[TASK] tetragonal ordered Ga0.5Al0.5N in P4/nmm, #129, -0.8% biaxial strain in the (001) plane: calculated minimum vertical band gap = 3.925 eV